trigonal TiSnPt₂Se₈ (P3m1), Ga replacing Sn (Ga(Sn)), substitution level 1/4 | r2SCAN+D3(BJ) | electronic density of states near the Fermi level (within about 0.4 eV): 0.258 states/eV per atom
orthorhombic CaCu₂O₃ (Pmmn), Pd replacing Cu (Pd(Cu)), substitution level 1/16 | r2SCAN+SOC | electronic density of states near the Fermi level (within about 0.4 eV): 0.273 states/eV per atom
hexagonal CaScB₄ (P6/mmm) | r2SCAN | electronic density of states near the Fermi level (within about 0.4 eV): 0.217 states/eV per atom
RhCoZnGa (F-43m) | LDA | electronic density of states near the Fermi level (within about 0.4 eV): 0.651 states/eV per atom
C15 TaCr₂ | LDA | electronic density of states near the Fermi level (within about 0.4 eV): 1.089 states/eV per atom
hexagonal CuS, neutral missing Cu atom (v(Cu)) (4-fold site), 36-atom host supercell | HSE06 | electronic density of states near the Fermi level (within about 0.4 eV): 0.267 states/eV per atom
monoclinic Zr₃Ti₂N₅ (C2/m), W replacing Zr (W(Zr)) (site 1 of 2), substitution level 1/15 | HSE06 | electronic density of states near the Fermi level (within about 0.4 eV): 0.301 states/eV per atom
NbW3Si8 (P4/mmm) | HISS | electronic density of states near the Fermi level (within about 0.4 eV): 0.149 states/eV per atom
tetragonal NbTa₈ (I4/mmm) | SCAN+rVV10 | electronic density of states near the Fermi level (within about 0.4 eV): 1.338 states/eV per atom
monoclinic Fe₂Co₃Pt₂Ni (C2), Li replacing Ni (Li(Ni)), substitution level 1/4 | PBEsol | electronic density of states near the Fermi level (within about 0.4 eV): 1.000 states/eV per atom | spin polarization near the Fermi level: -38.95 % | total spin magnetic moment of the cell: 46.7 Bohr magnetons | maximum local spin moment: 2.843 Bohr magnetons
C14 TiCr₂ (P6₃/mmc) | LDA | electronic density of states near the Fermi level (within about 0.4 eV): 0.786 states/eV per atom
Cu6InO8Cl (Fm-3m), neutral B interstitial, 32-atom cell | HSE06 | electronic density of states near the Fermi level (within about 0.4 eV): 0.289 states/eV per atom
HfRh2Ag (P4/mmm) | PBEsol | electronic density of states near the Fermi level (within about 0.4 eV): 0.824 states/eV per atom
monoclinic Sr₂CaPt₇Si₂ (C2/m), Ba replacing Sr (Ba(Sr)), substitution level 1/6 | LDA | electronic density of states near the Fermi level (within about 0.4 eV): 0.353 states/eV per atom
trigonal Hf₃AlCN (P3̄m1), Si replacing C (Si(C)), substitution level 1/8 | WC (remark: doubtful: the average over energy may be far from the value at the Fermi level itself, and can even change the other way) | electronic density of states near the Fermi level (within about 0.4 eV): 0.364 states/eV per atom
hexagonal Sc₅As₃ (P6₃/mcm), neutral missing As atom (v(As)), 32-atom host supercell | r2SCAN | electronic density of states near the Fermi level (within about 0.4 eV): 0.810 states/eV per atom
hexagonal TiTaMo₂Co₁₂ (P6̄m2), neutral antisite Ta on the Mo sublattice (Ta(Mo)), 48-atom host supercell | OFR2 | electronic density of states near the Fermi level (within about 0.4 eV): 0.954 states/eV per atom
hexagonal NbW₄MoC₆ (P6̄m2), neutral antisite Mo on the W sublattice (Mo(W)) (site 2 of 2), 48-atom host supercell | r2SCAN | electronic density of states near the Fermi level (within about 0.4 eV): 0.265 states/eV per atom
cubic ReAl₁₂ (Im3̄) | HISS | electronic density of states near the Fermi level (within about 0.4 eV): 0.180 states/eV per atom
monoclinic Ti₃CoAl₈ (P2/m) | LDA | electronic density of states near the Fermi level (within about 0.4 eV): 0.492 states/eV per atom
CuAu-type NbIr, Rh replacing Nb (Rh(Nb)), with 12.5% rhodium | HISS | electronic density of states near the Fermi level (within about 0.4 eV): 0.487 states/eV per atom
tetragonal Ba₂IrGaN (P4/mmm), O replacing N (O(N)), with 25% oxygen | HSE06 (remark: doubtful: the cells may differ in a second way, such as a distortion that only some of them made, so their differences needn't come from the stated change) | electronic density of states near the Fermi level (within about 0.4 eV): 0.464 states/eV per atom
Cu2GeS3 (Imm2), Pb substituting for Ge, 1 in 5 | vdW-DF2 | electronic density of states near the Fermi level (within about 0.4 eV): 0.294 states/eV per atom
monoclinic Mg₂ZrAu₂Ga₂ (C2/m) | vdW-DF3-opt2 | electronic density of states near the Fermi level (within about 0.4 eV): 0.436 states/eV per atom
cubic NiGe₂ (Fm3̄m), neutral missing Ge atom (v(Ge)), 24-atom host supercell | PBEsol | electronic density of states near the Fermi level (within about 0.4 eV): 0.395 states/eV per atom
tetragonal YZn₂Al₂ (I4/mmm), neutral interstitial Ne (Neᵢ), 25-atom host supercell | r2SCAN+D3(BJ) | electronic density of states near the Fermi level (within about 0.4 eV): 0.250 states/eV per atom
trigonal SnSi₁₅ (P3m1) | PBEsol | electronic density of states near the Fermi level (within about 0.4 eV): 0.079 states/eV per atom
tetragonal YZr₄Ru₅ (P4/mmm), Hf replacing Y (Hf(Y)), substitution level 1/4 | PBEsol | electronic density of states near the Fermi level (within about 0.4 eV): 0.325 states/eV per atom
orthorhombic MgPtSi (Pnma), Sb replacing Si (Sb(Si)), substitution level 1/16 | r2SCAN | electronic density of states near the Fermi level (within about 0.4 eV): 0.282 states/eV per atom
cubic SrAg₅ (F4̄3m) | PBEsol | electronic density of states near the Fermi level (within about 0.4 eV): 0.425 states/eV per atom
trigonal Ba₂Ag₃In₆ (P31m), neutral antisite In on the Ba sublattice (In(Ba)), 33-atom host supercell | r2SCAN+SOC | electronic density of states near the Fermi level (within about 0.4 eV): 0.462 states/eV per atom
V2RhPt (Cmmm) | optPBE-vdW | electronic density of states near the Fermi level (within about 0.4 eV): 0.925 states/eV per atom